First-principles data

At the r2SCAN+rVV10 level, the band of the torsion of OH bonded to Ga (one mode per cell) at the reacting site after the step O-H* + SiMe3(NMe2) → O-SiMe3* + HNMe2 on GaAs(110) surface with each top-layer Ga capped by one OH and each top-layer As by one H (in-plane cell area of 1.4 nm²) (remark: the product may have lower forms) shows a harmonic frequency ω of 390 1/cm and a ν̃_harm with H replaced by ²H of 281 1/cm.
According to transition-state theory with Eckart tunneling on PW6B95-D3(BJ)//ωB97X-D3(BJ), the gas-phase oxidative addition NiCl2 + SiHCl3 → NiH(SiCl3)Cl2 (remark: the same calculation in ωB97M-V missed its lab check on rates; in ωB97M-V at 300 °C it's limited by the product's own Gibbs energy, so only an upper bound; a species has a lower, rearranged form; a species has a lower isomer; part of the path wasn't followed, so the barrier may be higher; needs a change of spin, so may be far slower; a far lower saddle may exist; may be far slower at low pressure; a species is a high-lying quintet, not what would really form) has a base-10 logarithm of the bimolecular rate constant in cm³ molecule⁻¹ s⁻¹ for the triplet path at 100 °C in the high-pressure limit of -57.1, a base-10 logarithm of the bimolecular rate constant in cm³ molecule⁻¹ s⁻¹ for the triplet path at 200 °C in the high-pressure limit of -47.5, a base-10 logarithm of the bimolecular rate constant in cm³ molecule⁻¹ s⁻¹ for the triplet path at 300 °C in the high-pressure limit of -41.3 and a base-10 logarithm of the bimolecular rate constant in cm³ molecule⁻¹ s⁻¹ for the triplet path at 400 °C in the high-pressure limit of -36.8.
According to r2SCAN+rVV10 + transition-state theory with a kT/h prefactor, a vacant O site near the interface of orthorhombic-phase Hf0.5Zr0.5O2(100) on amorphous SiO2 (5.0 Å into the amorphous SiO2 from interface 1, total charge 0, reaction: Si-Si + HF → Si-F + H-Si) (remark: one path at one site in one model; may include a change elsewhere in the stack; not checked against measurements) has a common logarithm of the forward rate coefficient in s⁻¹, with zero-point correction, at 125 °C of -1.0, a common logarithm of the forward rate coefficient in s⁻¹, with zero-point correction, at 400 °C of 4.9, a log10(k_rev/s⁻¹) with zero-point energy correction at 125 °C of -24.7 and a log10(k_rev/s⁻¹) with zero-point energy correction at 400 °C of -9.1.
According to r2SCAN ΔSCF, a Zn atom (neighbours O at 1.96, 1.96 and 2.15 Å; H at 1.73 Å; nearest metal Zn at 2.63 Å; 1.73 Å from the defect) at an O vacancy with one H 4.3 Å away (charge +1; as H on metal; the missing O was bonded to 2 In and 1 Ga; the metals nearest to the vacant site are Ga at 1.9 Å, In at 2.4 Å, In at 2.9 Å, Zn at 3.3 Å and Zn at 4.0 Å) in amorphous InGaZnO4 of low density (4.75 g/cm³) (remark: not checked against measurements; a learned potential made the glass; without the cell's charged background, about 0.2 eV higher per unit of positive charge) has a Zn 2p core-level binding energy shift relative to the Zn average in the defect-free film of 0.60 eV.